First-principles data

Within optB88-vdW, Ta at the Sr position (Ta(Sr)) in SrCa2Ga2 (I4/mmm, tetragonal) (site fraction 1/5) (remark: doubtful: it includes the strain energy of another functional's geometry) is found to have a substitutional energy of 3.84 eV. As at the O position (As(O)) (site 2 of 3) in Y4S3O4 (Amm2, orthorhombic) (site fraction 1/12) was studied in r²SCAN, where its total magnetization of the cell equals 1 μ_B and its largest local magnetic moment (spin contribution) equals 0.460 μ_B.